MACE-MPA-0 (machine-learned potential) predicts that rhombohedral MnCo2Zn (R-3m, #166) (remark: not the ground state) has a volume of 12 Å³/atom.
hybrid DFT (HSE06) predicts that Ca3BeGe6 (Pm) has a volume of 23 Å³/atom.
DFT (PBEsol) predicts that tetragonal Sr2FeAsO6 (I4/m, #87) (spin-restricted) has a volume of 11 Å³/atom.
GFN1-xTB (tight binding) gives tetragonal MoRh8 (I4/mmm, #139) a volume of 15 Å³/atom.